Computed values

When WSiC2 in P63mc is calculated with rSCAN (remark: doubtful: it includes the strain energy of another functional's geometry), the E_form is 0.26 eV per atom.
When Te on the Br site (Te_Br) in SnCs2Br2I4 in #139 (1 in 8) is calculated with DFT (PBE) (remark: doubtful: the moment doesn't fit the electron count, so bands are partly filled on this k-mesh), the net spin magnetic moment per cell is 1.247 μ_B and the maximum local spin moment is 0.498 μ_B.
When Sn2GeC in #115 is calculated with DFT (PBEsol), the density of states N(E) averaged over approximately E_F ± 0.4 eV is 0.205 states/eV per atom and the mixing enthalpy with respect to F-43m SnGe and F-43m SnC is 237.8 meV per atom.
We ran DFT (PBEsol) on the (110) AgCo2 surface in #139 (9.4 Å film) and found that its ⟨d_NN⟩ is 2.401 Å, its separation of the film's two opposite outermost atomic planes is 7.879 Å and its shortest interatomic distance is 2.247 Å.
We ran SCAN on the (010) TiSiO4 surface in #65 (15.9 Å film) (remark: doubtful: it includes the strain energy of another functional's geometry) and found that its surface energy per unit area is 1.32 J m-2.
When the (010) surface of HgZn3S4 in Cm (9.6 Å film) is calculated with DFT (PBEsol), the ⟨d_NN⟩ is 2.310 Å, the separation of the film's two opposite outermost atomic planes is 8.386 Å and the shortest interatomic distance is 2.237 Å.
We ran MACE-MPA-0 (machine-learned potential) on the (100) BiYNa surface in #139 (9.0 Å film) and found that its surface energy per unit area is 0.60 J m-2.
We ran DFT (r2SCAN) on Se on the P site (Se_P) (next to 2 P) in HgP4 in #14 (1 in 24) and found that its ΔE_sub is 0.82 eV.
When a neutral Cu interstitial (Cu_i) in Cd2SrAs2 in #164 (under +1.2% of biaxial strain in the (0001) plane (on the ordered crystal's own axes), 30-atom cell, from the pure elements) is calculated with PBE+D4 (remark: doubtful: it includes the strain energy of another functional's geometry), the formation enthalpy is 1.53 eV.
We ran PET-OMat-S (machine-learned potential) on neutral antisite Mg on the Si sublattice (Mg_Si) in ordered MgSn0.5Si0.5N2 in #82 (32-atom cell, from the pure elements) and found that its formation enthalpy is 5.55 eV.
When ordered Ga0.6Al0.4As0.6Sb0.4 in #119 is calculated with DFT (PBE), the G_VRH is 34.55 GPa, the VRH Young's modulus is 85.77 GPa, the C11 is 107.6 GPa, the C12 is 19.21 GPa and the C13 is 38.92 GPa.
When the (100) CrWSi4 surface in #12 (3.8 Å film) is calculated with DFT (PBE) (remark: doubtful), the E_vac − E_F is 4.41 eV.
We ran DFT (PBEsol) on VAlC2 in #160 and found that its calculated lowest direct band-gap energy E_dir is 1.449 eV.
When RuNiSnSi in Pmn21 is calculated with DFT (r2SCAN), the density of states N(E) averaged over approximately E_F ± 0.4 eV is 0.409 states/eV per atom.
We ran DFT (PBE) on the (11-20) InCuO2 surface in #160 (5.2 Å film) and found that its electron affinity χ is 4.50 eV.
We ran DFT (PBEsol) on the (010) Al5Cu4Au surface in #8 (8.2 Å film) (remark: doubtful) and found that its density of states N(E) averaged over approximately E_F ± 0.2 eV is 0.364 states/eV per atom.
We ran PBE+D3(BJ) on the neutral S vacancy (Vac_S) (site 3 of 3) in VWS3Se in #156 (24-atom cell) and found that its density of states N(E) averaged over approximately E_F ± 0.4 eV is 0.285 states/eV per atom.
When Cl on the Se site (Cl_Se) (site 4 of 4) in ordered Cd0.875Hg0.125Se0.75Te0.25 in #38 (1 in 12) is calculated with DFT (PBE) (remark: doubtful: it includes the strain energy of another functional's geometry), the ΔE_sub is 0.12 eV.
When Ge on the Ga site (Ge_Ga) in Ga2CaAs2 in #166 (1 in 14) is calculated with DFT (PBE), the a is 4.047 Å, the lattice constant c is 25.48 Å, the average distance from the dopant site to its 4 nearest neighbors is 2.584 Å and the volume change per atom is 0.858 %.
We ran WC on MoCrB2 in I41md (remark: doubtful: it includes the strain energy of another functional's geometry) and found that its E_form is -0.55 eV per atom.
We ran DFT (PBEsol) on the (110) c-BAs surface (6.7 Å film) and found that its electron affinity χ is 4.90 eV.
When the (10-10) TiS surface in #194 (11.0 Å film) is calculated with MACE-MPA-0 (machine-learned potential), the surface energy per unit area is 0.94 J m-2.
We ran DFT (PBEsol) on N substituting for O (site 2 of 3) in GeSi2O6 in C2 (4.17% N) (remark: doubtful) and found that its maximum local spin moment is 0.538 μ_B.
When the (010) ordered Zr0.5Ti0.5Si2 surface in #59 (3.6 Å film) is calculated with DFT-LDA, the E_vac − E_F is 4.40 eV.
We ran DFT (PBEsol) on Co3Ge2 in #187 and found that its net magnetization is 0.38 μB/atom.
When the (101) Bi2Fe2Rb surface in #139 (3.5 Å film) is calculated with DFT (PBEsol), the E_vac − E_F is 3.71 eV.
When the (001) surface of β-Ga2O3 in C2/m (16.8 Å film) is calculated with DFT (r2SCAN), the electron affinity χ is 5.17 eV. In experiments on Ga2O3 (C2/m), the electron affinity is 4 eV.
When the (110) Sn2F3I surface in #63 (8.1 Å film) is calculated with DFT (r2SCAN), the ionisation energy is 5.69 eV.
When Sn on the Al site (Sn_Al) (4-fold site) in Al2CS in #156 (1 in 18) is calculated with PBE+D3 (remark: doubtful), the net spin magnetic moment per cell is 0.987 μ_B.
When Sn on the Hf site (Sn_Hf) in Hf2CN in #166 (25% Sn) is calculated with DFT (PBEsol), the density of states N(E) averaged over approximately E_F ± 0.4 eV is 0.064 states/eV per atom.
When Bi on the Te site (Bi_Te) in SnPbSTe in #160 (1 in 7) is calculated with DFT (r2SCAN) (remark: doubtful), the ΔE_sub is 1.55 eV.
When the (11-20) Al2NP surface in #156 (7.0 Å film) is calculated with hybrid DFT (HSE06), the ionisation energy is 5.81 eV.